Compound	Symmetry	Case	experiment	Functional	Remark	Calculated electronic band gap [eV]
Ba6Au3SbAs2	Immm, orthorhombic	-	-	PBE0-1/3	-	1.81
CsRbHCl	R3m	(11-20) surface, 4.5 Å film	-	DFT-HSE06	-	3.70
HfGeO4	P-421m, tetragonal	(100) facet, 9.2 Å thick layer	-	TASK	-	4.84
BaSr	Fd-3m, cubic	(110) facet, 10.1 Å thick layer	-	DFT-HSE06	-	0.00
AgPdZnSi2	C2, monoclinic	-	-	DFT-HSE06	-	0.00
Tl2SeCl2Br4	I4/m, tetragonal	-	-	DFT-HSE06	-	2.39
SrRhNiGa2	I-4m2	(100) surface, 4.1 Å film	-	DFT-r2SCAN	-	0.00
MnGa2O4	C2/m	(110) surface, 5.7 Å film	-	DFT-PBEsol	not the ground state	0.17
SiGe	P21/m, monoclinic	(010) facet, H-passivated thin film, t = 7.8 Å	Si0.5Ge0.5 (alloy, amorphous): optical gap 1.43 eV (film, hydrogenated a-Si,Ge:H, about 50 at.% Ge, magnetron sputtered, Tauc plot)	HISS	-	2.09
Be2HgZnS4	Cm, monoclinic	-	-	HSEsol	-	2.74
Ti3TaCoAl5	P4mm, tetragonal	-	-	DFT-HSE06	-	0.00
perovskite CdHfO3	-	-	-	DFT-HSE06	-	4.02